HSE predicts that monoclinic Mg$_{3}$CdHg$_{2}$Se$_{6}$ in C2/m (same cell size and shape as Mg$_{3}$CdHg$_{2}$S$_{6}$) has a lowest optical-branch frequency at the BZ center (negative for an imaginary mode) of 23.85 1/cm. HSE12 predicts that FeMn in Pm-3m has a net magnetic moment μ of 3.7 Bohr magnetons per atom.